Computed values

the reaction Mo(C6H6)2(g) + 2 SiH3CH3(g) → MoSi2(s) + 2 C6H6(g) + C2H4(g) + 4 H2(g) / CCSD(T) with measured sublimation enthalpies and rev-vdW-DF2's formation energy of the solid / reaction enthalpy at 298 K: -1.91 eV
the reaction Ni(CH2CHCH2)Cp(g) + 3/2 (CH3)3CNH2(g) → Ni(s) + 25/6 CH3CHCH2(g) + 3/2 HCN(g) / ωB97M-V with measured sublimation enthalpies (remark: this method missed its lab check) / reaction enthalpy at 298 K: 1.82 eV
reaction Cu(P(CH3)3)Cp(g) + 1/2 Al(C2H5)3(g) → Cu(s) + 1/2 Al(C2H5)2Cp(g) + 1/2 CpH(g) + P(CH3)3(g) + 1/2 C2H4(g) / CCSD(T) with measured sublimation enthalpies / reaction enthalpy at 298 K: 0.48 eV